- Cu2HgSnSe2S2 (Fmm2, orthorhombic): r2SCAN ΔEf -0.4 eV/atom
- Mg3WN3 (Cmcm), (001) surface, 6.6 Å film: r2SCAN mean distance to the closest neighbouring atom 1.980 Å, film thickness measured between the outermost atomic centers 4.670 Å, shortest interatomic distance 1.824 Å
- K2CaSn2S4 (C2/m, monoclinic): PBEsol electron effective mass 0.43 m0
- scheelite-type CaMoO4, Ge_O center, 1-in-16 replacement: HSE06 ΔE_sub 7.0 eV
- MgCd2Hg2S5 (I-4m2), (100) surface, 4.1 Å film: HSE06 EA 3.7 eV
- CoNiCuAl3 (P4mm, tetragonal), (1 1 0)-oriented surface, slab thickness = 6.1 Å: r2SCAN magnetic moment per atom 0.1 μB/atom
- Ge4SSe3, Ga_Ge center (site 3 of 4) in a sheet, 1-in-16 replacement: PBEsol theoretical largest energy gap near the Fermi level 0.650 eV, theoretical gap between the highest occupied and lowest unoccupied levels 0.000 eV
- Ti6Ta2Mo (P-3, trigonal), (0001)-oriented surface, slab thickness = 11.2 Å: r2SCAN (remark: doubtful: the cells may differ in a second way, such as a distortion that only some of them made, so their differences needn't come from the stated change) density of states N(E) averaged over approximately EF ± 0.2 eV 1.456 states/eV per atom
- Ta2MoCo (P4/mmm, tetragonal): PBEsol density of states N(E) averaged over approximately EF ± 0.2 eV 0.802 states/eV per atom, Fermi velocity averaged over the Fermi surface 3.416 10⁵ m/s, polycrystalline shear modulus in the Voigt-Reuss-Hill approximation 78.90 GPa, Young's modulus E in the Hill approximation 213.6 GPa, C11 396.0 GPa, C12 184.8 GPa
- LiAlSe2 (P-4m2, tetragonal): r2SCAN average volume per atom 23 Å³/atom
- VNi (Pnma), Ta substituting for V (10-fold site), 1 in 16: HSEsol density of states N(E) averaged over approximately EF ± 0.4 eV 0.559 states/eV per atom
- Co5Ni2 (C2/m, monoclinic), (0 0 1)-oriented surface, slab thickness = 10.8 Å: AM05 work function φ 3.9 eV
- Ga2Sn2Bi (P4/mbm, tetragonal), (1 0 0)-oriented surface, slab thickness = 12.8 Å: MS1 (remark: doubtful: it includes the strain energy of another functional's geometry) surface energy per unit area 0.4 J/m²
- Au4Ag3Al (P4/mmm), neutral Al vacancy, 32-atom cell, from the pure elements: PBEsol E_f 0.7 eV
- Ir2CoPt (R3m, rhombohedral), (11-20)-oriented surface, slab thickness = 6.7 Å: r2SCAN theoretical band-gap energy 0.0 eV
- parkerite-type Rh3Bi2Se2: PBEsol density of states N(E) averaged over approximately EF ± 0.4 eV 0.503 states/eV per atom
- TiTaNiAu (P4mm), (110) surface, 6.7 Å film: HSE06 density of states N(E) averaged over approximately EF ± 0.2 eV 0.509 states/eV per atom
- Ag5ZnAs (P4/mmm): HSE06 density of states N(E) averaged over approximately EF ± 0.4 eV 0.237 states/eV per atom
- Ti3NiAg2Al15 (Cm, monoclinic): EAM (force field) (remark: doubtful: it relaxed to a cell whose proportions differ from the given one's by over 8%) average volume per atom 17 Å³/atom
- Cs2AgAuTe2 (P-6m2, hexagonal): revTPSS (remark: doubtful: it includes the strain energy of another functional's geometry) ΔEf -0.6 eV/atom
- Y2Pt3PdGa2 (P3m1, trigonal), neutral Ga_i center, cell size N_atoms = 32: HSE06 density of states N(E) averaged over approximately EF ± 0.4 eV 0.379 states/eV per atom
- LaHCl2 (R3m, rhombohedral), two-dimensional structure, 1 layer thick: HSE06+D3 E_vac − E_VBM 8.4 eV
- CsAg3Se2 (C2/m, monoclinic), Mg_Ag center (next to 6 Ag and 3 Se), 1-in-18 replacement: HSE06 theoretical largest energy gap near the Fermi level 1.026 eV, theoretical gap between the highest occupied and lowest unoccupied levels 0.000 eV
- Al7P3As4 (R3m, rhombohedral), neutral As_Al center (site 1 of 7), cell size N_atoms = 42: HSE06 theoretical largest energy gap near the Fermi level 0.738 eV, theoretical gap between the highest occupied and lowest unoccupied levels 0.610 eV